Simulation summary

Zn4SnSiO8 in I-4, No. 82
functional: DFT-r2SCAN
average electron effective mass: 0.29 mₑ

Mo2SeS3 in P3m1, No. 156, biaxially strained by +1.6% in the (0001) plane, cell otherwise fixed
functional: GFN1-xTB (tight binding)
remark: doubtful: it relaxed to a cell whose proportions differ from the given one's by over 8%
average electron effective mass: 0.79 mₑ